Within DFT (r2SCAN), Ga3P2As (Cm) is found to have a theoretical minimum direct band gap of 1.769 eV.
Within DFT (PBE), trigonal ordered NbSe₁.₅Te₀.₅ (P3m1, no. 156) (remark: doubtful: the average over energy may be far from the value at the Fermi level itself, and can even change the other way) is found to have a density of states within about 0.4 eV of the Fermi energy of 0.731 states/eV per atom.
A neutral F vacancy in fluorite CdF2 (Fm-3m) (24-atom cell) was studied in DFT (PBE), where its average displacement of first-nearest-neighbor atoms away from the defect site equals 0.069 Å and its largest displacement of a host atom equals 0.182 Å.
Within rev-vdW-DF2, neutral tungsten on the selenium site (WSe) (site 2 of 3) in trigonal NbWSSe₃ (P3m1, no. 156) (relative to the pure elements, supercell of 24 atoms) is found to have an energy of formation of 4.52 eV.